DFT results

The (1 1 0) surface of Cd<sub>2</sub>Cr<sub>3</sub>IrS<sub>8</sub> (No. 212) was studied in r²SCAN (remark: may be polar), where its specific surface energy equals 0.99 J m-2.
BiTeOF<sub>7</sub> (No. 4) was studied in HSE06, where its calculated minimum vertical gap between the valence and conduction bands equals 4.64 eV, its calculated energy gap including spin-orbit interaction equals 4.22 eV, its mass per unit volume equals 3.91 g/cm^3 and its signed distance to the hull of all other phases (positive above) equals 7 meV atom⁻¹.
Within r2SCAN+U, Rb2Ni2(SO4)3 (P213) (remark: the magnetic order is undecided) is found to have a max. atomic moment of 1.76 μ_B, a net magnetization of 0.00 T and an energy of the lowest non-ferromagnetic order relative to the ferromagnetic state of -2 meV per magnetic atom.
Within r2SCAN+D4, Bi(TeO<sub>3</sub>)I (No. 14) is found to have a mass per unit volume of 6.71 g/cm^3 and a signed distance to the hull of all other phases (positive above) of -8 meV atom⁻¹.
YGeS (No. 129) was studied in r2SCAN+rVV10, where its modulus of elasticity in shear equals 57 GPa and its elastic modulus equals 141 GPa.
Within r²SCAN, BaCu2Au3 (P6/mmm) is found to have a compression modulus of 90 GPa.
CsAlS<sub>2</sub> (No. 15) was studied in r²SCAN, where its mass per unit volume equals 2.97 g/cm^3, its signed distance to the hull of all other phases (positive above) equals -79 meV atom⁻¹ and its cohesive energy (E<sub>coh</sub>) equals 4.10 eV/atom.
BaPt<sub>4</sub>P<sub>6</sub> (No. 148) was studied in r²SCAN, where its modulus of elasticity in shear equals 85 GPa and its elastic modulus equals 215 GPa.